DFT results

gaseous pyridazine | B2GP-PLYP-D3(BJ)//ωB97X-D3(BJ) | vertical IP: 9.07 eV | first adiabatic ionization energy: 8.52 eV
gaseous MoCl3(NCMe)2, name: bis(acetonitrile)trichloromolybdenum | r²SCAN-D4//ωB97X-D3(BJ) (remark: not checked against measurements) | vertical IP: 6.36 eV | first adiabatic ionization energy: 5.86 eV | vertical EA: 0.84 eV | EA (adiabatic, anion made up of loosely associated fragments): 1.60 eV | anion VDE (anion is a weakly bound complex of fragments): 2.94 eV
gaseous YCl3(NCMe), name: (acetonitrile)trichloroyttrium | r²SCAN-D4//ωB97X-D3(BJ) (remark: not checked against measurements) | vertical IP: 9.72 eV | first adiabatic ionization energy: 9.37 eV | vertical EA: 0.43 eV | adiabatic electron affinity Eea: 1.50 eV | vertical electron detachment energy of the anion: 2.95 eV
gaseous Se(SiH3)Cl, name: chloro(silyl)selenium | B2GP-PLYP-D3(BJ)//ωB97X-D3(BJ) (remark: not checked against measurements) | vertical IP: 9.16 eV | first adiabatic ionization energy: 8.90 eV | vertical EA: 0.52 eV | adiabatic electron affinity Eea: 1.93 eV | vertical electron detachment energy of the anion: 3.38 eV
gaseous BMe, name: methylboron | B2GP-PLYP-D3(BJ)//ωB97X-D3(BJ) | vertical IP: 8.67 eV | first adiabatic ionization energy: 8.61 eV
gaseous CoMe(CO)3, name: tricarbonyl(methyl)cobalt | B2GP-PLYP-D3(BJ)//ωB97X-D3(BJ) (remark: not checked against measurements; the double hybrid and the other functionals disagree; a ground state's spin is unsure) | vertical IP: 8.58 eV | first adiabatic ionization energy: 8.45 eV
gaseous Ru(C6H6)(C4H6), name: (benzene)(butadiene)ruthenium | PBE0-D3(BJ)//ωB97X-D3(BJ) (remark: not checked against measurements) | vertical IP: 6.83 eV | first adiabatic ionization energy: 6.30 eV
gaseous GaHBr, name: bromohydridogallium | ωB97M-V//ωB97X-D3(BJ) (remark: not checked against measurements) | vertical IP: 8.47 eV | first adiabatic ionization energy: 7.37 eV | vertical EA: 1.51 eV | adiabatic electron affinity Eea: 2.09 eV | vertical electron detachment energy of the anion: 2.51 eV
gaseous BCl2(NSi2H6), name: dichloro(disilylamino)borane | ωB97M-V//ωB97X-D3(BJ) | vertical IP: 10.46 eV
gaseous V(iPr)Cl3, name: trichloro(isopropyl)vanadium | PBE0-D3(BJ)//ωB97X-D3(BJ) (remark: not checked against measurements) | vertical IP: 8.61 eV | adiabatic ionisation potential (AIP) for forming the rearranged cation: 8.19 eV | vertical EA: 2.65 eV | adiabatic electron affinity Eea: 3.15 eV | vertical electron detachment energy of the anion: 3.57 eV
gaseous BCl2(NMe2), name: dichloro(dimethylamino)borane | ωB97M-V//ωB97X-D3(BJ) | vertical IP: 9.58 eV
gaseous BEt2, name: diethylboron | PBE0-D3(BJ)//ωB97X-D3(BJ) (remark: not checked against measurements) | vertical IP: 7.15 eV | vertical EA: -0.06 eV | adiabatic electron affinity Eea: 0.10 eV | vertical electron detachment energy of the anion: 0.31 eV
gaseous Zr(NHMe)4, name: tetrakis(methylamido)zirconium | B2GP-PLYP-D3(BJ)//ωB97X-D3(BJ) (remark: not checked against measurements) | vertical IP: 8.00 eV | first adiabatic ionization energy: 7.18 eV
gaseous Si(NH2), name: amidosilicon | r²SCAN-D4//ωB97X-D3(BJ) (remark: not checked against measurements) | vertical IP: 7.09 eV | first adiabatic ionization energy: 7.03 eV
gaseous CrO2Cl2, name: dichlorodioxochromium | CCSD(T)//ωB97X-D3(BJ) (remark: not checked against measurements; spin-contaminated) | vertical IP: 12.32 eV
gaseous TeH, name: tellurium monohydride | r²SCAN-D4//ωB97X-D3(BJ) (remark: not checked against measurements) | vertical IP: 9.06 eV | first adiabatic ionization energy: 9.06 eV | vertical EA: 1.98 eV | vertical electron detachment energy of the anion: 1.98 eV
gaseous Zr(NH2)2(NMe2)2, name: diamidobis(dimethylamido)zirconium | ωB97M-V//ωB97X-D3(BJ) (remark: not checked against measurements) | vertical IP: 7.81 eV | first adiabatic ionization energy: 6.97 eV
gaseous MoCl2(NH2), name: amidodichloromolybdenum | B2GP-PLYP-D3(BJ)//ωB97X-D3(BJ) (remark: not checked against measurements) | vertical IP: 8.48 eV | first adiabatic ionization energy: 8.20 eV | vertical EA: 1.04 eV | adiabatic electron affinity Eea: 1.45 eV | vertical electron detachment energy of the anion: 2.68 eV
gaseous Al(iPr)Cl2, name: dichloro(isopropyl)aluminium | ωB97M-V//ωB97X-D3(BJ) | vertical IP: 10.02 eV | first adiabatic ionization energy: 9.00 eV
gaseous MoO(Me-amd), name: (N,N'-dimethylacetamidinato)oxomolybdenum | B2GP-PLYP-D3(BJ)//ωB97X-D3(BJ) (remark: not checked against measurements) | vertical IP: 6.51 eV | first adiabatic ionization energy: 6.16 eV | vertical EA: 0.06 eV
gaseous SeS, name: selenium monosulfide | ωB97M-V//ωB97X-D3(BJ) (remark: not checked against measurements) | vertical IP: 9.19 eV | first adiabatic ionization energy: 9.10 eV | vertical EA: 1.67 eV | vertical electron detachment energy of the anion: 1.97 eV
gaseous Ni(C2H4)(CO), name: carbonyl(ethylene)nickel | PBE0-D3(BJ)//ωB97X-D3(BJ) (remark: not checked against measurements; the double hybrid and the other functionals disagree) | vertical IP: 7.32 eV | first adiabatic ionization energy: 6.97 eV | adiabatic electron affinity Eea: 0.50 eV | vertical electron detachment energy of the anion: 0.73 eV
gaseous V(SH)3, name: tris(sulfanyl)vanadium | PBE0-D3(BJ)//ωB97X-D3(BJ) (remark: not checked against measurements) | vertical IP: 8.66 eV | first adiabatic ionization energy: 8.26 eV | vertical EA: 1.95 eV | adiabatic electron affinity Eea: 2.40 eV | vertical electron detachment energy of the anion: 2.79 eV
gaseous InMe2(NiPr2), name: (diisopropylamido)dimethylindium | ωB97M-V//ωB97X-D3(BJ) (remark: not checked against measurements) | vertical IP: 7.24 eV | first adiabatic ionization energy: 6.62 eV | adiabatic electron affinity Eea: 0.29 eV | vertical electron detachment energy of the anion: 1.07 eV